DFT results

r2SCAN, from the optical spectrum gives Ca₇IrZnZr in #129 a Drude plasma frequency of 2.81 eV.
r2SCAN, from the optical spectrum gives Ga₃Pd in #136 a Drude plasma frequency of 3.99 eV.
r2SCAN, from the optical spectrum gives LaO₆Ta₂ in #62 a Drude plasma frequency of 2.34 eV.
r2SCAN, from the optical spectrum predicts that Ca4TlPb3 in R-3m has a Drude plasma frequency of 6.53 eV.
r2SCAN, from the optical spectrum predicts that Mg2Ti8N11 in P-1 has a Drude plasma frequency of 3.21 eV.
r2SCAN+rVV10, from the optical spectrum predicts that CsCl-type SbY has a Drude plasma frequency of 3.79 eV.
r2SCAN, from the optical spectrum gives As₃Sn₄ in #166 a Drude plasma frequency of 4.98 eV.
r2SCAN, from the optical spectrum predicts that 1T-SiTe2 in P-3m1 (wavelength: 1240, thickness: 10) has a Drude plasma frequency of 3.63 eV.
r2SCAN+rVV10, from the optical spectrum predicts that Cu₄Ge₄LiMg₄ in #215 has a Drude plasma frequency of 5.91 eV.
r2SCAN, from the optical spectrum gives Al₁₄GeTa₂Zn₃ in #129 a Drude plasma frequency of 5.22 eV.
r2SCAN, from the optical spectrum predicts that Ga5N4 in P3m1 has a Drude plasma frequency of 3.03 eV.
r2SCAN, from the optical spectrum predicts that MgS₈Sc₆ in #225 has a Drude plasma frequency of 4.64 eV.
r2SCAN, from the optical spectrum predicts that Ba₅C₂₄F₈ in #147 has a Drude plasma frequency of 2.75 eV.
r2SCAN, from the optical spectrum predicts that AgBa₂ in #166 has a Drude plasma frequency of 2.94 eV.